Calculated properties

TbRhIn5 (P4/mmm)
functional: DFT-r2SCAN
remark: 4f levels left out
theoretical band gap: 0.00 eV

Cs4IrO5 (I4)
functional: DFT-HSE06
theoretical band gap: 2.41 eV

tetragonal pentaerythritol (C5H12O4)
functional: DFT-HSE06
theoretical band gap: 6.93 eV

BiSnF5 (C2/c)
functional: DFT-HSE06
theoretical band gap: 4.15 eV

Tl2PbNb2O7 (C2/m)
functional: DFT-HSE06
theoretical band gap: 2.49 eV

Tl2ZrI4Cl2 (C2/m)
functional: DFT-HSE06
theoretical band gap: 2.53 eV

bismuth(III) sulfate (C2/c)
functional: DFT-HSE06
theoretical band gap: 6.02 eV

Li2ZnHfO4 (I-4m2)
functional: DFT-HSE06
theoretical band gap: 4.48 eV